Calculated properties

low-density amorphous InGaZnO₄ (4.75 g/cm³), O atom (bonded to 1 In and 3 Zn; 3.25 Å from the defect) at interstitial H (charge +1; as a hydroxyl; nearest metals In at 2.6 Å, In at 2.6 Å, Zn at 2.8 Å, In at 2.8 Å and Zn at 3.0 Å) by LAK on r2SCAN geometries (remark: such values missed their lab check; a learned potential made the glass) => quadrupole coupling C_Q of ¹⁷O 1.53 MHz
Si0.5Ge0.5(100), with OH on each dimer's Si and H on its Ge, on alternate sides of the row, reaction OH* + BuSH → SBu* + H2O (BuSH = butanethiol), 1.22 nm² cell by HSE06-D3(BJ)//r2SCAN+rVV10 (remark: r2SCAN+rVV10 missed its lab check on barriers; one random arrangement of the alloy) => activation barrier (from the adsorbed state) 1.36 eV, transition-state energy (relative to the separated reactants) 0.62 eV
reaction Rh(CH3CH(CH2)CH3)(CO)2* → Rh(CH3C(CH2)CH3)(CO)2* + H* on Al/Rh-terminated RhAl(110) by r2SCAN+rVV10//rev-vdW-DF2 (remark: this method puts whole depositions too far uphill) => reaction energy (each species adsorbed separately) -0.92 eV
gas-phase DEA channel LaCl₃(PH₃) + e⁻ → LaCl₃⁻ + PH₃ by CCSD(T)//ωB97X-D3(BJ) (remark: not checked against measurements) => thermochemical threshold energy at 0 K -0.83 eV
monoclinic HfO₂ (No. 14), hafnium monovacancy (V_Hf), charge -4, no free-carrier scattering, 1e20 defects/cm³, 300 K, relaxation-time approximation by PBEsol (partly with r2SCAN force constants) + T-matrix and Boltzmann transport (remark: the same calculation in r2SCAN missed its lab check on dopants that give free carriers; the defect's scattering is probably a little low; the change in the bonds probably reaches beyond the atoms calculated; the host's anharmonic force constants fit less well than usual; a lower structure may have been missed; this charge state may not be the stable one) => phonon frequency (below which 50% of the heat is carried) 2.0 THz, phonon mean free path (below which 50% of the heat is carried) 21 nm
ferromagnetic Ni(100) with one Ni atom at a depth of 3.4 Å replaced by B by RPBE on rescaled rev-vdW-DF2 geometries (remark: the same calculation in rev-vdW-DF2 missed its lab check on pure metals) => substitution energy (B taken from gaseous BH3 minus 3/2 H2, Ni returned to ferromagnetic solid Ni) -0.03 eV, segregation energy (from the like site 5.2 Å deep, negative if this site is favored) 0.03 eV
HF on F-passivated α-Al₂O₃(11̄02) with 8.2 terminal and 8.2 bridging F per nm², coverage 0.82 per nm², intact by rev-vdW-DF2//r2SCAN+rVV10 (remark: not checked against measurements; partly dissociated, with a bond stretched by over 18%; the surface is metastable, as it has a lower form; a bond of the surface opens) => adsorption energy (negative if bound) -1.29 eV
the reaction H2* → 2 H* on Ir(111) precovered with 7.8 F per nm², 1.03 nm² cell by rev-vdW-DF2 (remark: this method missed its lab check on clean surfaces' barriers; an adsorbed state may be short-lived) => activation barrier from the adsorbed reactant 0.06 eV